Calculated properties

With GGA-PBEsol, we obtain for Y2RuSi [Amm2] a lowest optical phonon at the zone centre (negative if imaginary) of 96.55 cm⁻¹.